{"formula": "gas-phase dissociative electron capture by [SnH2(py)] producing H⁻ and neutral [SnH(py)]", "case": "py: pyridine", "xc": "CCSD(T)//ωB97X-D3(BJ)", "remark": "not checked against measurements", "thermochemical threshold E_th(0 K) [eV]": 2.00}
{"formula": "slab model of the tetragonal Hf0.5Zr0.5O2 (101) surface (P42/nmc, free-standing, 6 cation layers)", "case": "indexed on a 3.6 × 3.6 × 5.2 Å cell, Hf and Zr in alternate planes, bare, doped with 2 La for Hf and 1 O vacancy per 45 Å² cell, dopants in the second cation layer", "xc": "one-shot HSE06 on r2SCAN+rVV10 orbitals and geometries", "remark": "the same calculation in r2SCAN+rVV10 missed its lab check; the doped film is only metastable; includes the doped film's leaving its phase with the dopants in the middle", "La segregation energy with respect to the middle of the slab (negative values favour segregation) [eV per La]": 0.094}
{"formula": "H interstitial at the Σ5 (310)[001] symmetric tilt grain boundary in CsCl-type RhAl", "case": "solute concentration at the boundary of 1 atom/0.84 nm²", "xc": "RPBE", "remark": "not checked against measurements", "effect of solute on work of separation, per solute atom, Rice-Wang (positive = cohesion-enhancing, negative = embrittling), without solute rearrangement to other surface sites [eV]": -0.27}
{"formula": "hydrolysis of the Si–H bond of the silicon cluster model Si(SiH3)3-H in water", "case": "3 additional explicit water molecules, pure water, associative mechanism", "xc": "PBE0-D3(BJ)/SMD//B3LYP-D4", "remark": "this method missed its lab check; in ωB97M-V/SMD it lies below a neighboring minimum, so is no barrier from that side", "ΔG(separated reactants → TS1) for Si-O formation with 2 H transfers at 25 °C [kJ mol⁻¹]": 114.2}
{"formula": "boron carbide (B4C)", "sg": "Cm", "case": "phosphorus interstitial (P_i)", "xc": "G0W0 from r2SCAN + r2SCAN relaxation energies", "remark": "a lower state may be missing; an unsure finite-size correction; the host's gap may be too narrow; not converged with the cell's size; not checked against measurements", "transition level ε(+3/+2) measured from the VBM [eV]": 0.49}
{"formula": "low-density amorphous structure of InGaZnO4 at 5.53 grams per cubic centimetre", "case": "Ga atom (bonded to 4 O at 1.83 to 1.90 Å), quenched, defect-free, sample ID 8", "xc": "r2SCAN meta-GGA", "remark": "such values missed their lab check; a learned potential made the glass", "quadrupole interaction constant C_Q of the ⁷¹Ga nucleus [MHz]": -23.4, "electric field gradient asymmetry parameter": 0.55}
{"formula": "4H-silicon carbide", "case": "carbon vacancy defect neighboring a silicon vacancy defect (Vac_C–Vac_Si), 4H polytype, charge -3, spin 1/2, on the hexagonal site of C and the quasi-cubic site of Si, about Cs symmetry, nucleus: Si with 4 C at 1.87 to 1.89 Å, 3.03 Å from the atom with the most spin", "xc": "HSE06 hybrid DFT", "remark": "the isotropic part lacks core polarization", "²⁹Si isotropic hyperfine coupling constant [MHz]": -24.0, "²⁹Si anisotropic hyperfine parameter b (with A∥ = a + 2b) [MHz]": -1.92}
{"formula": "amorphous SiO2 surface bearing 4.1 OH groups per nm²", "case": "reaction O-H* + MoCl5 → O-MoCl4* + HCl at a full inhibitor layer of (tert-butyl)(dimethylamino)dimethylsilane (bound by SiMe2(tBu)(NMe2) + H* → SiC6H15* + C2H7N; 2.1 per nm²), lateral cell area 1.45 nm², under 10 Pa of gas", "xc": "transition-state theory on rev-vdW-DF2//r2SCAN+rVV10", "remark": "not checked against measurements; one patch of a glass that a learned potential made; the slab has a lower form; with estimated vibrations", "activation energy of the reaction from the adsorbed state, from the local Arrhenius slope at 400 °C [eV]": 1.43, "common logarithm of the forward reaction rate coefficient (per second, from the adsorbed state) at 400 °C": 0.6, "decadic logarithm of the reverse reaction rate constant, k in s⁻¹, at 400 °C": 8.2, "log10 of the reaction probability at 400 °C": -12.1}
{"formula": "scandium trialuminide (Al3Sc)", "sg": "Pm-3m", "case": "B bound to the Sc vacancy, B coordinated by 4 Al and 1 Sc", "xc": "r2SCAN meta-GGA", "remark": "not checked against measurements; a site further from the vacancy may bind it more", "vacancy trapping energy of interstitial boron neglecting zero-point energy (positive when trapping is favorable) [eV]": 0.01, "binding energy E_b between the vacancy and the B interstitial (zero-point vibrations included, positive if binding is favourable) [eV]": 0.03}
{"formula": "gaseous WPhF5⁻", "case": "doublet, anion of: pentafluoro(phenyl)tungsten", "xc": "ωB97X-D3(BJ)", "minimum Hirshfeld atomic spin population ρ_s(F)": 0.00, "highest Hirshfeld-partitioned spin population at a single F center": 0.07}
{"formula": "product complex (PC) for the ligand exchange TaI5(g) + Zn(C2H5)2(g) → Ta(C2H5)I4(g) + Zn(C2H5)I(g)", "case": "S = 0", "xc": "ωB97X-D3(BJ)", "I–Zn Mayer bond order (longer extra bond linking the reactants)": 0.41, "net charge of the first reactant fragment from Hirshfeld population analysis [e]": 0.00}
{"formula": "gaseous Mo(CO)4(NH3)", "case": "name: amminetetracarbonylmolybdenum", "xc": "ωB97M-V//ωB97X-D3(BJ)", "proportion of Mo 4d character in the vertically ionised molecular orbital [%]": 64, "proportion of O 2p character in the vertically ionised molecular orbital [%]": 20, "proportion of C 2p character in the vertically ionised molecular orbital [%]": 12, "RMS radius of the orbital vacated by vertical ionization [Å]": 1.7}
{"formula": "the reaction SiBrCl3* → SiBrCl2* + Cl* on Si-terminated Mo3Si(110)", "xc": "optB88-vdW//rev-vdW-DF2", "remark": "the same calculation in rev-vdW-DF2 missed its lab check; DFT didn't follow the whole path", "apparent activation energy relative to the gas-phase reactant [eV]": -0.38}
{"formula": "step MoO2F2* + H* → MoO2F* + HF* on Mo(110) with a preadsorbed H coverage of 10.7 nm⁻²", "case": "slab cell with a surface area of 1.12 nm²", "xc": "harmonic transition-state theory on RPBE//rev-vdW-DF2", "remark": "the barrier may be too high, as the path starts above the reactants' lowest state; only an estimate, as no saddle converged; may be too fast, as any rise to the separated fragments isn't counted", "log10(k_f/s⁻¹) at 200 °C, per site at unit coverages": -7.8, "log10(k_f/s⁻¹) at 300 °C, per site at unit coverages": -4.0, "log10(k_f/s⁻¹) at 400 °C, per site at unit coverages": -1.4}
{"formula": "Ti5O9", "sg": "P-1", "xc": "optB88-vdW//rev-vdW-DF2", "remark": "not checked against measurements; its phonons are doubtful; open d shells are described poorly without a U; a lower electronic state may exist", "harmonic formation enthalpy at 298 K relative to solid Ti and gaseous O2 at 1 bar [eV/atom]": -3.262}
{"formula": "first transition state in the aqueous cleavage of the Hf-O bond of Hf(OH)3-OZr(OH)3 (a cluster model of doped or mixed HfO2) by F⁻", "case": "3 further explicit waters, etchant at 1 mol/L, a path on which the metal first binds the new group; at this point: Hf-F forms", "xc": "ωB97M-V/SMD//B3LYP-D4", "Hf-O WBO (bond to leaving group)": 0.78, "IAO atomic charge at the Hf centre [e]": 1.74, "IAO charge on the leaving O [e]": -0.86, "WBI(Hf–F, forming)": 0.08}
{"formula": "polar orthorhombic (Pca21) HfO2 with Lu on 6.25% of the cation sites and compensating vacancies on 1.56% of the O sites", "case": "0 GPa, Hf30Lu2O63 quasirandom supercell, single configuration, single domain, 1-axis on the long axis, 3-axis on the polarization vector as defined from cubic fluorite", "xc": "DFT-LDA", "remark": "not checked against measurements", "d33 [pm/V]": -2.4, "d31 [pm/V]": -0.9, "d32 [pm/V]": -1.9, "d15 [pm/V]": -1.2, "d24 [pm/V]": 7.6, "thin-film piezoelectric coefficient d33,f along c, substrate-clamped [pm/V]": -3.39}
{"formula": "O vacancy in the near-interface region of SiO2 on strained Si0.75Ge0.25(001) (matched to Si)", "case": "4.5 Å from interface 2 in a-SiO2, coordinated by 2 Si", "xc": "TASK", "remark": "one site in one model; one charge is only metastable; the same calculation in HSE06 missed its lab check", "E(+1/0) − E_V, with E_V of Si0.75Ge0.25 [eV]": -2.91}
{"formula": "wurtzite GaN with B on 4.17% of the cation sites", "case": "(0001) film at -3% biaxial strain, one quasi-random Ga46B2N48 cell", "xc": "r2SCAN+rVV10", "remark": "not checked against measurements", "a [Å]": 3.056, "c-axis lattice parameter [Å]": 5.210}
{"formula": "amorphous In-Ga-O with In:Ga = 3:1", "case": "O atom (neighbours In at 2.12 Å (which has 5 O), In at 2.17 Å (6 O), In at 2.17 Å (5 O)), quenched, defect-free, sample ID 3", "xc": "r2SCAN meta-GGA", "remark": "not checked against measurements; a learned potential made the glass", "ΔE_B(O 1s, initial state) with respect to the pristine-film O average [eV]": 0.16}
{"formula": "silicon (Si)", "case": "boron substitutional neighboring an indium substitutional (B_Si–In_Si), most stable geometry for each charge state", "xc": "HSE06 hybrid DFT", "remark": "the pair may not be bound", "ΔE_form at ε_vol = -1.5% (hydrostatic), q = -2, E_F at VBM [meV]": -57, "ΔE_form at ε_vol = +1.5% (hydrostatic), q = -2, E_F at VBM [meV]": 51, "strain-induced change in formation energy of the defect in charge state -2 with the Fermi level at the valence band maximum, most favourable orientation, (001) biaxial strain of -2% [meV]": -295, "strain-induced change in formation energy of the defect in charge state -2 with the Fermi level at the valence band maximum, most favourable orientation, (001) biaxial strain of +2% [meV]": -259, "formation energy at -1% strain under [110] uniaxial stress relative to the unstrained crystal, charge state -2, energetically most favourable orientation, Fermi level at the valence band maximum [meV]": -177, "formation energy at +1% strain under [110] uniaxial stress relative to the unstrained crystal, charge state -2, energetically most favourable orientation, Fermi level at the valence band maximum [meV]": -66}
{"formula": "polar orthorhombic (Pca21) HfO2 with Al on 3.12% of the cation sites and F on 1.56% of the anion sites", "case": "stress-free, one quasi-random Hf31AlO63F cell", "xc": "HSE06 hybrid DFT", "remark": "not checked against measurements", "a [Å]": 5.253, "cell parameter b [Å]": 5.023, "c-axis lattice parameter [Å]": 5.059}
{"formula": "lone vanadium atom on a free-standing one-layer 1H-WS2 membrane with a top-side S vacancy dimer", "xc": "HSE06+rVV10 on r2SCAN+rVV10 geometries", "remark": "not checked against measurements", "energy barrier for penetration through the sheet from above, measured from the landing site [eV]": 3.62, "energy barrier for penetration through the sheet from below, measured from the landing site [eV]": 2.12}
{"formula": "CF3COOH on β-Si3N4(0001) with 6.0 F and 6.0 NH per nm²", "case": "intact molecule, surface coverage 0.67 nm^-2", "xc": "r2SCAN+rVV10", "shortest O-H···F hydrogen bond length, from adsorbate H to acceptor F [Å]": 1.84, "maximum adsorption-induced C–O bond length change [Å]": -0.016, "maximum adsorption-induced O–H bond length change [Å]": 0.010, "maximum adsorption-induced C–F bond length change [Å]": -0.010}
{"formula": "SiPh(OMe)3 adsorbed on amorphous HfO2 with 6.7 OH per nm²", "case": "intact molecule, surface coverage 0.42 nm^-2", "xc": "r2SCAN+rVV10", "remark": "one small patch, and a learned potential made the glass", "Q_Bader(adsorbate), net [e]": 0.00, "adsorbate-induced shift of the vacuum level [eV]": -0.29}
{"formula": "fluorite calcium fluoride", "case": "copper replacing calcium neighboring a calcium vacancy defect (Cu_Ca–Vac_Ca), in the energetically most favorable arrangement on its migration route", "xc": "GGA-PBEsol", "remark": "a rival form or path lies close; not checked against measurements", "trace of the relaxation volume tensor for q = -2, E_F at the VBM [Å³]": 12.9, "relaxation volume ΔV_rel of the -2 charge state, Fermi energy at the conduction band edge [Å³]": -8.7}
{"formula": "Cd substituting for Al at the 180° domain wall on (10-10) in wurtzite AlN", "case": "inversion domain boundary of zigzag IDB* type, charge state -1, wall area per defect 93 Å², wall advancing as a flat plane", "xc": "PBEsol on r2SCAN+rVV10 geometries", "remark": "not checked against measurements", "pristine-wall migration barrier for the same area of wall [eV]": 2.868}
{"formula": "intermediate in the aqueous oxidation of the In-As bond of In(OH)2(H2O)-AsH2 (a cluster model of InAs) by Cl2", "case": "3 further explicit waters, etchant at 1 mol/L, multistep oxidation; at this point: with the bond whole and a new group other than water on the metal after the oxidant has split", "xc": "B3LYP-D4/C-PCM", "In–As_LG distance (LG: leaving group) [Å]": 3.119, "length of the new In-Cl bond [Å]": 2.416, "angle subtended at the central atom by the added group and the leaving group [degrees]": 92}
{"formula": "reaction cyclo[C(CH2CH3)(Si)CHCHCHCH]* → (EtCp)* + Si* on Si-terminated NiSi2(111)", "xc": "harmonic transition-state theory on rev-vdW-DF2", "remark": "this method missed its lab check on barriers", "log10 of the rate constant of the forward reaction in s⁻¹ at 200 °C": 5.0, "log10 of the rate constant of the forward reaction in s⁻¹ at 300 °C": 6.6, "log10 of the rate constant of the forward reaction in s⁻¹ at 400 °C": 7.7, "log10 of the reverse reaction rate per site in s⁻¹ at unit coverages and 300 °C": 2.6}
{"formula": "germanium (Ge)", "case": "diffusion of interstitial nickel, path: the lowest for long-range travel, charge 0", "xc": "HSE06 hybrid DFT", "remark": "an unconfirmed saddle", "diffusion energy barrier [eV]": 0.32}
{"formula": "transfer of one nitrogen atom from adsorbed MoNF5 to the Mo/N-terminated β-Mo2N(001) surface to leave adsorbed MoF5", "xc": "optB88-vdW//rev-vdW-DF2", "remark": "this method puts whole depositions too far uphill", "Δ_rE for separately adsorbed species [eV]": -1.39}
{"formula": "CHC on CH3C/Rh(111) at a precoverage of 6.0 CH3C/nm²", "case": "slab cell with a surface area of 1.01 nm²", "xc": "rev-vdW-DF2", "adsorbate net charge from Bader charge analysis [e]": -0.53, "work-function difference between the surface with and without the adsorbate [eV]": -0.08, "highest-frequency harmonic mode of the adsorbate [cm⁻¹]": 3021}